At the HSE06 level, Cu4La4O4SSe3 (P4mm) (-0.8% uniaxial deformation along [110]) shows a theoretical min. direct gap of 2.772 eV and a mh* (harmonic average over directions) of 0.632 m0. According to r2SCAN+D3(BJ), VSe2 (vanadium diselenide) (R-3m) (using the SnSe2 cell parameters) has a net magnetic moment μ of 0.37 μ_B/atom. At the MS-B86bl level, PtRh5TaTi (Pmm2) shows an electronic DOS in a window of about ±0.2 eV centered on the Fermi energy of 0.463 states/eV per atom. According to r2SCAN+rVV10, C6H3F5O3Se (P-1) (at a pressure of 1.5 GPa) has a cell volume per atom of 10.2 Å³ per atom.